Simulation summary

Measurements on Au (Fm-3m) find a shear modulus of 27 GPa (approximate value) and a Young's modulus of 80 GPa (fcc, 298 K). We ran DFT-r2SCAN on face-centered cubic gold and found that its shear modulus G is 19 GPa and its elastic modulus (E) is 53 GPa.

When Ba3Fe3TaSi2O14 (P321) is calculated with r2SCAN+U, the formation enthalpy is -2.82 eV atom⁻¹.